Within DFT-r2SCAN, TlHgF₂ in I4/mmm is found to have a net magnetic moment μ of 0.0 μB per atom.

Bi₂SiO₅ in C2/m was studied in DFT-r2SCAN, where its cell volume per atom equals 13 Å³/atom.